DFT results

According to SG4, the (100) facet of Au2 Si2 Yb1 in I4/mmm (film thickness 6.4 Å) has a work function of 4.2 eV.

According to HSE12s, the (010) facet of Mg1 Ni1 Si1 in Pnma (film thickness 4.0 Å) has a work function of 3.7 eV.

At the HSE06 hybrid DFT level, the (112̄0) facet of C2 Ga1 Nb4 P1 in P6̄m2 (film thickness 4.8 Å) shows a work function of 3.8 eV.

According to r2SCAN meta-GGA, a (112̄0)-oriented film of Pd1 Se2 Sn1 (ca. 8 Å thick, in the ordered crystal's own setting) has a work function of 4.6 eV.